Computed values

| formula | space group | system | method | remark | result |
|---|---|---|---|---|---|
| titanium disilicide | Fddd | aluminum atoms randomly occupying silicon lattice sites, 6.2 per 100 lattice sites, or 9% of the Si sites | DFT-PBEsol | - | Fermi-level DOS per atom 0.43 states/(eV atom) |
| aqueous cleavage of the Si-O bond of Si(CH3)2-O in the ring Si(CH3)2O(SiH2O) (a cluster model of a low-k organosilicate) by water (helped by H3PO4) | - | 3 further explicit waters, etchant at 1 mol/L, associative path | r²SCAN-D4/SMD//B3LYP-D4 | this method missed its lab check | G(reactant complex) − G(separated reactants) at 25 °C 21.9 kJ/mol; ΔG(INT) vs. separated reactants (adduct, 25 °C) 33.7 kJ/mol; Gibbs energy change from the separated reactants to transition state 2 (Si–O bond scission accompanied by 2 hydrogen transfers) at 25 °C 40.7 kJ/mol |
| amorphous In-Ga-O with In:Ga = 1:1 | - | O atom (bonded to 3 In; 3.83 Å from the defect) at interstitial H (charge -1; as H on metal; nearest metals Ga at 1.6 Å, In at 2.0 Å, Ga at 2.7 Å, In at 2.7 Å and Ga at 3.3 Å) | HSE06 on r²SCAN geometries | such values missed their lab check; a learned potential made the glass; usually not the lowest form at this charge | electric quadrupole coupling constant C_Q of the O-17 nucleus 4.59 MHz |
| carbon | Fd-3m | substitutional sulfur adjacent to substitutional sulfur (S(C)–S(C)), charge -1, spin 1/2, about Cs symmetry, nucleus: C with 4 C at 1.43 to 1.60 Å and 1 S at 2.08 Å, 2.08 Å from the atom with the most spin | hybrid DFT (HSE06) | - | ¹³C isotropic hyperfine parameter a_iso 44.4 MHz; ¹³C anisotropic hyperfine parameter b (A∥ = a + 2b) 1.03 MHz; Voronoi atomic spin population ρ 0.015 electrons; l = 0 projected spin population in the atom's PAW sphere 0.006 electrons; p-orbital spin population in the atom's PAW sphere 0.001 electrons |
| clean (110) surface of tungsten | - | surface W atom (bonded to 10 W, and to 2 C and Co of the adsorbate; 0.1 Å below the adsorbate-free surface's top heavy atom; one of 2 alike) beside the adsorbed product of the step CCTBA → CO* + C11H10Co2O5* (CCTBA dissociates at its Co-C bond), coverage 0.88 per nm² | RPBE ΔSCF on r²SCAN+rVV10 geometries | its lab check passed, but had no case like this; the product may have lower forms | W 4f7/2 BE (vs. EF, one-point calibration to experiment) 31.25 eV; W 4f7/2 CLS relative to the substrate component -0.14 eV |
| amorphous 3:1:1 indium-gallium-zinc oxide | - | Zn atom (bonded to 4 O; to 5 O without the defect; 2.07 Å from the defect) at an O vacancy with one H 3.9 Å away (charge +1; as H on metal; the missing O was bonded to 1 In and 3 Zn; the metals nearest to the vacant site are Zn at 2.0 Å, Zn at 2.1 Å, Zn at 2.4 Å, In at 2.5 Å and In at 3.0 Å) | DFT (r2SCAN) | not checked against measurements; a learned potential made the glass; without the cell's charged background, about 0.2 eV higher per unit of positive charge; with the core hole its sign may differ | initial-state contribution to the Zn 1s binding energy shift from the average over Zn atoms in the defect-free film 0.71 eV; initial-state Zn 1s core-level binding energy shift relative to the same atom in the defect-free structure 0.57 eV |
| α-cristobalite SiO₂(101) with 4.9 Q3 silanols (single Si-OH) per nm² | - | reaction O-Ge(OMe)3* + Sb(SiMe3)3 → O-Ge(OMe)2(Sb(SiMe3)2)* + SiMe3(OMe) (ligand swap with a co-reactant; following O-H* + Ge(OMe)4 → O-Ge(OMe)3* + MeOH; the grafted Ge is bonded to one O of the surface), 1.63 nm² cell | r²SCAN+rVV10 | not checked against measurements | adsorption energy of the reactant before it reacts (negative values mean binding) -0.75 eV; ΔE_rxn from the separated reactants to the separated products -1.42 eV; reaction energy ΔE, separated reactants → separated products, at the most favorable site found -1.59 eV; energy of reaction from isolated reactants to adsorbed products, before any product desorbs -1.79 eV; desorption energy of the gas-phase product 0.37 eV |
| chlorine substituting for oxygen in amorphous indium gallium oxide with In:Ga = 1:2 | - | at an O site originally bonded to Ga at 1.84 Å, Ga at 1.88 Å, In at 2.17 Å | DD-PBE0 | a learned potential made the glass; not checked against measurements; one site in one model; may include the glass's own relaxation | Fermi level, counted upwards from the conduction band minimum, at which the ion takes two electrons and parts into a neutral O vacancy and a distant ion (charge +1) 0.21 eV |
| α-In₂Se₃-prototype monolayer GaInSe₂Te (top to bottom Se-In-Te-Ga-Se) | - | the polar form is the one with its fourfold metal below, in a form with sixfold metals and the middle anion centred (AbCaB), on its own relaxed lattice | DFT-PBEsol | not checked against measurements; rough, as the gap is nearly or fully closed; the gap closes away from the polar form, so it's sensitive to the k-mesh | energy relative to the polar form 73.77 meV per 5-atom cell |
| H-terminated 3C-SiC(001)-(2×1) | - | neutral O atom on C's site, 1.52 nm² cell | RPBE//r²SCAN+rVV10 | r2SCAN+rVV10 missed its lab check; includes a rearrangement of the surface | energy change on moving the substituent from the eighth atomic layer to the second (negative if favourable) -0.46 eV; segregation energy from the eighth atomic layer to the fourth atomic layer (between the dimer rows) (negative if favourable) 0.16 eV; segregation energy from the eighth atomic layer to the fourth atomic layer (under a dimer row) (negative if favourable) 0.33 eV; energy of the substituent in layer 6 relative to layer 8 (negative if favourable) 0.05 eV |
| adsorbate-free Ni(100) | - | etch step CF4(g) → CF3 (on 3 Ni) + F (on 2 Ni) (CF4 breaking its C-F bond), 0.96 nm² cell | r²SCAN+rVV10 | - | q_Bader(Ni, reacting atom) at the TS 0.23 e; q_Bader(C, reacting atom) at the TS 2.24 e; q_Bader(F, reacting atom) at the TS -0.66 e |
| second transition state in the aqueous oxidation of the Si-Si bond of Si(OH)2-Si on an edge of a ten-atom cage cut from silicon and capped with H, as on a (100) face (a cluster model of silicon) by H2SO5 | - | 3 further explicit waters, etchant at 1 mol/L, its parts already together, multistep oxidation; at this point: Si-O forms, Si-Si breaks, O-O breaks and 2 H transfers | ωB97M-V/SMD//B3LYP-D4 | - | Wiberg bond index of the Si–Si bond to the leaving group 0.74; net atomic charge of the silicon centre from intrinsic atomic orbitals 1.13 e; IAO charge on the leaving Si 0.03 e |
| Ir | Fm-3m | adsorbed atomic O on the (111) surface, unreconstructed, with the B step (close-packed, with a triangular microfacet), on the vicinal (332) surface with terraces 12.5 Å wide, one O per 8.1 Å of step, with O at the step, bonded to 2 Ir of the step's edge | DFT-PBEsol | not checked against measurements | relative energy ΔE with respect to the most favorable terrace site -0.67 eV |
| nickel monosilicide | Pnma | gallium atoms randomly occupying silicon lattice sites, 3.1 per 100 lattice sites, or 6% of the Si sites | r²SCAN on PBEsol geometries | - | Fermi-level DOS per atom 0.25 states/(eV atom) |
| OH/NH-terminated β-Si₃N₄(0001) with 6.0 OH nm⁻² and 6.0 NH nm⁻² | - | Cl atom (bonded to Al; accepting an H bond from N, accepting 2 H bonds from O) of intact adsorbed AlMe2Cl, coverage 0.67 per nm² | r²SCAN ΔSCF on r²SCAN+rVV10 geometries | not checked against measurements; the surface is metastable, as it has a lower form; a bond of the surface opens | EB(Cl 2p3/2) minus EB of Cl bonded to Al in gaseous AlMe2Cl -1.53 eV; initial-state part of the Cl 2p3/2 shift (relative to Cl bonded to Al in gaseous AlMe2Cl) -0.32 eV; final-state (screening) part of the Cl 2p3/2 shift (relative to Cl bonded to Al in gaseous AlMe2Cl) -1.21 eV |
| V_Si-H complex near the interface of SiO₂ on polar 4H-SiC faces | - | 0.7 Å into the 4H-SiC from interface 1, the Si face, (0001), of 4H-SiC against SiO2 | TASK | one site in one model; includes a wider rearrangement of the stack; a broken-symmetry spin state; the same calculation in HSE06 missed its lab check | Et − Ev (0/-1), 4H-SiC 0.75 eV |
| initially bare tetragonal SrTiO3(001), SrO-ended, after replacing 2.5 O per nm² by S | - | reaction O(surface) + H2S(g) → S(surface) + H2O(g), 1.21 nm² cell | HSE06//r²SCAN+rVV10 | not checked against measurements | integral reaction energy at this coverage, averaged from zero coverage -1.22 eV; interval-averaged reaction energy (coverage from 0.8/nm² to the current coverage) -1.10 eV |
| Ni(CH3N(CH3)CH2C(CH3)O)(dmap) adsorbed on Al-terminated Ni2Al3(10-11) | - | dmap: 1-dimethylamino-2-propoxide | rev-vdW-DF2 | this method missed its lab check; a bond is so stretched that an adsorbate may be little more than its pieces | formation energy relative to Ni(s), CH₄(g), H₂O(g), NH₃(g) and H₂(g) 5.07 eV |
| (111) face of bare copper | - | ordered monolayer of the phosphonic acid C12H27O3P (R-PO(OH)2 → RPO3* + H2, R = dodecyl) | rev-vdW-DF2 | not checked against measurements; a small difference, which magnifies errors; at one density or more, the molecules pull a cation off the surface, and may etch it | reaction energy per additional molecule as coverage goes from 4.55 to 5.21 nm⁻² (negative if favourable) 0.0 eV |
| amorphous In-Zn-O with In:Zn = 1:2 | - | In atom (bonded to 6 O; to 5 O without the defect; 3.85 Å from the defect) at interstitial H (charge -1; as a hydroxyl; nearest metals Zn at 2.4 Å, Zn at 2.4 Å, Zn at 2.4 Å, Zn at 2.4 Å and In at 2.5 Å) | DFT (r2SCAN) | not checked against measurements; a learned potential made the glass; it may ionize in a larger cell; metals trap two of the electrons, and in HSE06 such forms are almost never as stable as charge +1; without the cell's charged background, about 0.2 eV higher per unit of positive charge; with the core hole its sign may differ | initial-state contribution to the In 1s binding energy shift from the average over In atoms in the defect-free film -0.55 eV; initial-state In 1s core-level binding energy shift relative to the same atom in the defect-free structure -0.18 eV |
| amorphous In-Zn-O with In:Zn = 1:5 | - | O atom (bonded to 1 In and 3 Zn; 3.78 Å from the defect) at an O vacancy holding one H (charge +1; as H on metal; the missing O was bonded to 2 In and 2 Zn; nearest metals Zn at 2.0 Å, Zn at 2.0 Å, In at 2.2 Å, In at 2.9 Å and Zn at 3.2 Å) | DFT (r2SCAN) | such values missed their lab check; a learned potential made the glass | electric quadrupole coupling constant C_Q of the O-17 nucleus 2.69 MHz; electric field gradient asymmetry parameter 0.06 |
| B1-phase AlN with Li occupying 4.17% and Si occupying 8.33% of cation sites | - | stress-free, one quasi-random Al42Si4Li2N48 cell | r²SCAN+rVV10 | - | effective coordination of Al atoms 5.9; average bond length of Al 2.011 Å; effective coordination of Li atoms 6.0; average bond length of Li 2.104 Å; effective coordination of Si atoms 5.7; average bond length of Si 1.913 Å |
| ferroelectric orthorhombic hafnia | - | tantalum dopant on a hafnium site adjacent to a scandium dopant on a hafnium site (Ta(Hf)–Sc(Hf)), charge +1, spin 1/2, about C1 symmetry, nucleus: Hf with 7 O at 2.01 to 2.24 Å, 2.24 Å from the atom with the most spin | hybrid DFT (HSE06) | the electron may be partly the host's own; the isotropic part lacks core polarization | ¹⁷⁷Hf Fermi contact hyperfine interaction -15.3 MHz; ¹⁷⁷Hf anisotropic hyperfine parameter b (A∥ = a + 2b) -0.70 MHz |
| the gas-phase dissociative electron attachment e⁻ + V(O)Et3 → VEt3 + O⁻ | - | - | B2GP-PLYP-D3(BJ)//ωB97X-D3(BJ) | not checked against measurements | 0 K thermochemical threshold energy 5.92 eV |
| clean (110) facet of NiAl | - | ordered monolayer of the carboxylic acid C12H24O2 (R-COOH → RCOO* + ½ H2, R = undecyl) | rev-vdW-DF2 | this kind of calculation missed its lab check | optimal packing density in terms of energy per molecule, comparing 3.46 and 4.33 4.33 molecules/nm² |
| tungsten carbide | P-6m2 | V_C–He complex, He next to 4 W and 1 C | DFT (r2SCAN) | - | energy quantum of the softest of the three localised helium vibrations with the host held fixed 35 meV; energy quantum of the second-highest of the three localised helium vibrations with the host held fixed 47 meV; highest of the three localised-mode energies of helium (frozen host) 106 meV |
| OsAl | Pm-3m | self-supporting film (orientation (110), thickness 1.06 nm), 5 atomic layers, 300 K, current along [1-10] | PBEsol on rescaled r²SCAN geometries | not checked against measurements | ballistic conductance per unit width at E − EF = -0.2 eV 13.0 G₀/nm; ballistic conductance per unit width at E − EF = -0.1 eV 13.2 G₀/nm; ballistic conductance per unit width at E − EF = +0.1 eV 11.7 G₀/nm; ballistic conductance per unit width at E − EF = +0.2 eV 11.4 G₀/nm |
| reaction cyclo[C(CHC)CCCHCH]* → cyclo[CCCCHCH]* + CHC* on Ru(10-15) precovered with 8.9 O per nm² | - | 1.35 nm² cell | optB88-vdW//rev-vdW-DF2 | not checked against measurements; the layer rearranges into a higher form than its reference, and a lower one may exist; the search may have missed a lower arrangement of the layer | energy of reaction with all species adsorbed separately 0.74 eV |
| SiGe (F-43m) with Zn replacing 3.12% of the Ge atoms (7.3×10²⁰ cm⁻³) | - | ordered alloy, periodic array of neutral dopants, at the undoped r2SCAN lattice, no spin-orbit coupling | TASK on r²SCAN geometries | the same calculation in HSE06 missed its lab check | calculated doping-induced band gap change between the host-like band edges -0.185 eV |
| the reaction CH* → C* + H* on Co/Si-terminated CoSi(100) precovered with 15.4 Si per nm² | - | 1.17 nm² cell | harmonic transition-state theory on rev-vdW-DF2 | this method missed its lab check on clean surfaces' barriers; the surface itself rearranges; the layer rearranges into a higher form than its reference, and a lower one may exist | log10(k_rev/s⁻¹) at 300 °C, per site at unit coverages 1.0 |
| gaseous SF3Cl | - | name: chlorotrifluorosulfur | binary-encounter-Bethe (BEB) theory on G0W0 levels//ωB97X-D3(BJ) | not checked against measurements | total electron impact ionisation cross-section at 200 eV 8.16 Å²; total electron impact ionisation cross-section at 500 eV 5.18 Å²; total electron impact ionisation cross-section at 1000 eV 3.24 Å² |
| amorphous Ga-Zn-O with Ga:Zn = 1:5 | - | O atom (bonded to 2 Ga and 2 Zn; 3.19 Å from the defect) at an O vacancy (charge 0; the missing O was bonded to 1 Ga and 2 Zn; nearest metals Ga at 1.5 Å, Zn at 1.5 Å, Zn at 2.2 Å, Zn at 3.2 Å and Zn at 3.6 Å) | LAK on r²SCAN geometries | such values missed their lab check; a learned potential made the glass | electric quadrupole coupling constant C_Q of the O-17 nucleus -1.87 MHz |